r2SCAN+rVV10 run on clean germanium (001) surface with a 2×1 reconstruction, reaction Si3H8(g) → Si3H7* + H* (dissociative adsorption) at the two atoms of one dimer (bare Ge and bare Ge), lateral cell area of 2.56 nm² (remark: not checked against measurements) finished: E_ads of the unreacted molecule (negative = bound) = -0.75 eV, reaction energy with the separated reactants as the zero of energy, to the product = -1.97 eV
RPBE//r2SCAN+rVV10 run on amorphous Al2O3 with 7.2×10¹⁴ OH/cm², reaction O-H* + AlMe3 → O-AlMe2* + CH4 (first ligand exchange), lateral cell area of 1.11 nm² (remark: not checked against measurements; one patch of a glass that a learned potential made) finished: E_ads of the unreacted molecule (negative = bound) = -0.73 eV, reaction energy from separated reactants to separated products = -2.28 eV, energy of the adsorbed products relative to the separated reactants, before desorption = -2.17 eV, E_des (product) = -0.11 eV
RPBE//r2SCAN+rVV10 run on OH-terminated α-cristobalite SiO2(101) with 4.9 OH nm⁻² as single silanols, reaction O-InMe2* + glycol → O-InMe(OCH2CH2OH)* + CH4 (co-reactant's ligand exchange; following O-H* + InMe3 → O-InMe2* + CH4; the grafted In is bonded to one O and one OH of the surface), lateral cell size 1.63 nm² (remark: not checked against measurements; includes a rearrangement of the surface) finished: binding energy of the reactant to the surface (negative if bound) = -0.54 eV
HSE06-D3(BJ)//r2SCAN+rVV10 run on NH2/NH-terminated β-Si3N4(0001) (6.0 NH2/nm², 6.0 NH/nm²), etch step (*N)GeF3 + HF(g) → *NH + GeF4(g) (HF breaking the last Ge-N back bond; once the site has reacted with 2 HF; Ge in place of the reacting Si atom; the site also has a dative bond to *NH; the site also has a dative bond to *NH2), 1.50 nm² slab model (remark: not checked against measurements; the reference surface relaxed to a lower form) finished: adsorption energy ΔE_ads of the unreacted species (more negative = more strongly bound) = -0.64 eV
r2SCAN+rVV10 run on bare monoclinic HfO2(-111), reaction AlMe2Cl → AlMeCl* + Me* (dissociative adsorption), 1.31 nm² cell (remark: not checked against measurements) finished: binding energy of the reactant to the surface (negative if bound) = -2.98 eV, ΔE_rxn relative to the separated reactants, best site found = -2.57 eV
r2SCAN+rVV10 run on Si(100)-2×1 slab with the dangling bond of every dimer atom saturated by one H, reaction Si-H* + Ge(OEt)4 → Si-Ge(OEt)3* + EtOH (ligand exchange on a hydrogen-ended surface), lateral cell size 1.18 nm² (remark: not checked against measurements) finished: binding energy of the reactant to the surface (negative if bound) = -0.60 eV, reaction energy from separated reactants to separated products = -0.38 eV, net energy change from isolated reactants to isolated products at the most favorable site examined = -0.51 eV, reaction energy ΔEr before product desorption, referenced to the separated reactants = -1.01 eV, energy cost of releasing the product molecule from the surface into the gas phase = 0.63 eV
rev-vdW-DF2//r2SCAN+rVV10 run on fluorinated wz-ZnO(10-10), 11.9 F nm⁻², ligand transfer F* + MoO2Cl2 → Cl* + MoO2FCl, which hands Cl to a top Zn atom (originally bonded to 4 F and 1 O), A = 1.34 nm² per surface cell (remark: not checked against measurements; other bonds change too; the surface is metastable, as it has a lower form) finished: adsorption energy E_ads prior to reaction, with negative values for exothermic adsorption = -0.64 eV, reaction energy from the separated reactants to the separated products = -0.48 eV, ΔE from separated reactants to adsorbed products, prior to desorption = -0.22 eV
HSE06-D3(BJ)//r2SCAN+rVV10 run on Si0.5Ge0.5(100)-(2×1), with one Cl on each dimer atom, etch step (*Si)GeCl3 + Cl(g) → *Si• + GeCl4(g) (Cl• breaking the last Ge-Si back bond, from the Ge side; once the site has reacted with 2 Cl2), at a site where one Ge atom starts bonded to Cl at 2.17, Cl at 2.18, Cl at 2.19, Si at 2.53 Å, 1.22 nm² cell (remark: not checked against measurements; includes the strain of a crowded layer; one random arrangement of the alloy; without the halogen atom's spin-orbit coupling) finished: adsorption energy E_ads prior to reaction, with negative values for exothermic adsorption = -0.29 eV, reaction energy from the separated reactants to the separated products = -3.49 eV, ΔE from separated reactants to adsorbed products, prior to desorption = -3.92 eV